First-principles data

When ordered Al0.5Ga0.5N (P3m1, No. 156) (uniaxially strained by -1.5% along [1-100], zero transverse strain) is calculated with TASK, the directionally averaged hole effective mass (harmonic mean) is 0.641 mₑ.
We ran GGA-PBEsol on ZnMn3O7 (R-3) (+2% biaxial strain in the (0001) plane, other dimensions held) and found that its calculated electronic band gap is 1.04 eV.